Simulation summary

At the r2SCAN level, the (103) surface of LaPd2As2 (space group I4/mmm, tetragonal) shows a work function of 3.91 eV. According to r2SCAN, boron at an interstitial site (B_i) in Sc2ZrN3 (space group Immm, orthorhombic) (remark: with one N atom pushed out of its site) has a binding energy of one added B atom of -4.84 eV and a volume that one added B atom takes up of 14.8 Å³. At the r2SCAN level, CaCu2Zn3 (space group P6/mmm, hexagonal) shows an elongation of the equilibrium shape of 1.27, a flatness of the equilibrium shape of 1, a share of the equilibrium shape on its main form of face of 34 %, a mean surface energy of the equilibrium shape of 1.17 J/m², a formation energy of a 5 nm particle of -0.092 eV per atom and a sphericity of the equilibrium shape of 0.96. At the RPBE level, MgTi4N5 (space group Immm, orthorhombic) (slab: large) shows an adsorption energy of F by RPBE of -1.357 eV. According to r²SCAN+rVV10, CsSmCdSe3 (space group Cmcm, orthorhombic) has an energy of formation of -1.61 eV per atom. At the HSE06 level, ordered Ba0.5Ca0.5O (space group Pnma, orthorhombic) shows a calculated band gap of 4.27 eV. At the r2SCAN level, the (100) surface of ZrNi3Si2 (space group C2/m) (no spin) shows a surface energy of 2.14 J/m². According to r²SCAN+rVV10, against HSE06's band edges, Cd on As's site in anorpiment (As2S3) (space group P-1) has a defect's donor level, below the conduction-band bottom of 1.66 eV, a defect's acceptor level, above the valence-band top of 0.98 eV, a defect's deepest level, from the nearer band edge of 0.98 eV, a peak of the defect's emission of 1.38 eV and a defect's classical barrier to capture of 0.64 eV. At the PBEsol level, Hf2Nb2Rh (space group I4/mmm, tetragonal) shows a shear modulus of 61 GPa and a Young's modulus of 162 GPa. At the RPBE level, the (131) surface of YGe3 (space group Cmcm, orthorhombic) (remark: on (131), next to Ge and Y) shows a barrier to splitting gaseous H2 in RPBE of 0.64 eV, a barrier to splitting adsorbed H2 in RPBE of 0.72 eV, a transition-state energy for splitting H2 in RPBE of 0.64 eV and an energy of H2's fragments side by side in RPBE of 0.30 eV. At the r²SCAN+rVV10 level, Pd5HgSb (space group P4/mmm, tetragonal) shows a density of 11.82 g/cm³, an energy above competing phases of 21 meV/atom, a cohesive energy of 4.01 eV/atom and a states at Fermi level of 0.31 per eV per atom. According to r2SCAN, V6Cr3Mn (space group P2_1/m, monoclinic) (NM calculation) has a density of 7.01 g/cm³, a cohesive energy of 4.17 eV/atom and a states at Fermi level of 0.871 per eV per atom.